First-principles data

Calculations on B2 MgSc (No. 221) (+2% uniaxial strain along [110], other dimensions held) with DFT-r2SCAN yield a lowest zone-center optical phonon frequency (negative if imaginary) of 254.3 cm-1.
With DFT-PBEsol, we obtain for 2H-GaAs (-2.4% uniaxial strain along [1-100], other dimensions held) a lowest zone-center optical phonon frequency (negative if imaginary) of 50.60 cm-1.
Calculations on cubic Cd2Ru2O7 (No. 227) with SevenNet-l3i5 (machine-learned potential) yield a lowest zone-center optical phonon frequency (negative if imaginary) of 55.39 cm-1.
With DFT-PBEsol, we obtain for HfMoN2 (P-6m2) a lowest zone-center optical phonon frequency (negative if imaginary) of 156.2 cm-1.